When Si2GeO6 in C222 is calculated with r²SCAN+rVV10 (remark: doubtful: it includes the strain energy of another functional's geometry), the energy relative to the composition-weighted average of SiO2 and GeO2 in their P6222 forms is 4.328 meV/atom.